First-principles data

| compound | symmetry | system | functional | remark | result |
|---|---|---|---|---|---|
| Zr4P3S | R-3m | neutral P vacancy (site 2 of 2), 32-atom cell | HSEsol | - | DOS within ~0.4 eV of EF 0.423 states/eV per atom |
| HfTi4N4 | No. 87 | bismuth at the titanium position (Bi_Ti), 1 of 16 replaced | OFR2 | doubtful: it includes the strain energy of another functional's geometry | substitution energy 7.88 eV |
| SrCuO2 | No. 65 | - | PBEsol | - | V/N 12.9 Å3/atom |
| SrAuP | No. 119 | (100) surface plane, 6.4 Å thick layer | PBEsol | - | calculated VBM–CBM gap 0.00 eV |
| Co | P6/mmm | (0001) surface, 5.6 Å film | HSE06 | doubtful: the cells may be in different spin or electronic states, so their differences needn't come from the stated change | total magnetic moment per atom 1.92 Bohr magnetons per atom |
| Sb2S2Te | No. 166 | 2D sheet, 2L | rev-vdW-DF2 | - | calculated smallest valence-to-conduction band gap at the same k-point 0.851 eV |
| CsK2ScP2O8 | No. 164 | neutral potassium-site vacancy (V_K), cell size N_atoms = 28 | r2SCAN | - | average outward movement of the atoms coordinating the defect site 0.031 Å; greatest distance moved by any host atom 0.156 Å |
| Cu3AsS4 | I-42m | In substituting for Cu (site 1 of 2), 1 in 12 | HSE06 | doubtful: the run may have ended in a false, metastable or unconverged electronic or spin state | substitution energy 1.01 eV |
| VCo2NiSi5 | P3m1 | (11-20) surface, 7.5 Å film | vdW-DF-C09 | - | WF 4.67 eV |
| Rb2VMnF6 | Fm-3m | - | r2SCAN | - | unit-cell parameter a 8.401 Å |
| NiAs-type PtSn | No. 194 | lutetium at the platinum position (Lu_Pt), 1 of 16 replaced | HSE06 | - | DOS within ~0.4 eV of EF 0.342 states/eV per atom |
| Ca2AlGeAs | P-1 | neutral Ca vacancy (8-fold site), 30-atom cell | r2SCAN | - | average outward movement of the atoms coordinating the defect site -0.068 Å; greatest distance moved by any host atom 0.469 Å |
| CaZnAsH | R-3m | (11-20) surface, 8.2 Å film | PBEsol | - | conduction band minimum below the vacuum level 2.94 eV |
| CdSn4Te5 | I4/mmm | (001) surface, 15.5 Å film | r2SCAN | - | surface energy per unit area 0.21 J/m^2 |
| Ba3Ti2MnO9 | P-3m1 | neutral Ba vacancy (site 1 of 2), 45-atom cell | vdW-DF2 | doubtful | net magnetic moment of the simulation cell (spin only) 7.001 Bohr magnetons |
| ZrTi3N2 | No. 38 | (010) surface plane, 6.9 Å thick layer | r2SCAN | - | surface energy per unit area 2.25 J/m^2 |
| CdInSbS | R3m | (11-20) surface, 6.6 Å film | HSE06 | - | conduction band minimum below the vacuum level 3.73 eV |
| PtSeTe | No. 156 | neutral selenium-site vacancy (V_Se) (site 4 of 4), cell size N_atoms = 36 | r²SCAN+rVV10 | - | average outward movement of the atoms coordinating the defect site 0.032 Å; greatest distance moved by any host atom 0.203 Å |
| Ag3VS3Se | No. 160 | neutral silver-site vacancy (v_Ag), 32-atom supercell, referenced to the pure elements | r2SCAN | doubtful: it includes the strain energy of another functional's geometry | formation energy 0.52 eV |
| La2O | No. 123 | (110) surface plane, 7.7 Å thick layer | r2SCAN | - | ⟨dNN⟩ 2.531 Å; vertical distance between the film's topmost and bottommost nuclei 5.375 Å; separation of the closest pair of atoms 2.448 Å |
| Mg2In4Ga | No. 1 | silicon at the indium position (Si_In) (site 8 of 8), 1 of 16 replaced | r²SCAN+rVV10 | - | DOS within ~0.4 eV of EF 0.386 states/eV per atom |
| Pt3Ge2Si2 | No. 12 | (001) surface plane, 5.0 Å thick layer | PBEsol | doubtful | DOS within ~0.2 eV of EF 0.593 states/eV per atom |
| Mn3GaVSe8 | R3m | neutral Ga-on-Mn antisite, 26-atom cell | r2SCAN | - | average outward movement of the atoms coordinating the defect site 0.027 Å; greatest distance moved by any host atom 0.151 Å |
| Mg4IrCu2 | No. 166 | (0001) surface plane, 14.1 Å thick layer | LDA | - | DOS within ~0.2 eV of EF 0.563 states/eV per atom |